DFT results

- K₂Cd₃Br₈ [C2/m]: DFT-HSE06 theoretical E_gap 4.17 eV